{"formula": "In0.375Ga0.625As/In0.5625Al0.4375P on In0.25Ga0.75As(001)", "xc": "HSE06 + SOC", "electron barrier from the first layer into the second [eV]": 0.598, "hole barrier from the first layer into the second [eV]": 0.712, "theoretical first layer's gap [eV]": 0.770, "theoretical second layer's gap [eV]": 2.08}
{"formula": "In0.75Al0.25As/In0.25Al0.75As on InP(001)", "xc": "HSE06 + SOC", "electron barrier from the first layer into the second [eV]": 0.629, "hole barrier from the first layer into the second [eV]": 0.246, "theoretical first layer's gap [eV]": 0.878, "theoretical second layer's gap [eV]": 1.75}
{"formula": "ZnSe/MgTe0.25S0.75 heterojunction, (110) orientation, at the in-plane lattice constant of GaAs", "xc": "HSE06 + SOC", "electron barrier from the first layer into the second [eV]": 0.528, "theoretical first layer's gap [eV]": 2.32, "theoretical second layer's gap [eV]": 2.93}
{"formula": "Ge/Ge0.25Si0.75 heterojunction, (001) orientation, at the in-plane lattice constant of Si0.625Ge0.375", "xc": "HSE06 + SOC", "electron barrier from the first layer into the second [eV]": -0.429, "hole barrier from the first layer into the second [eV]": 0.727, "theoretical first layer's gap [eV]": 0.649, "theoretical second layer's gap [eV]": 0.946}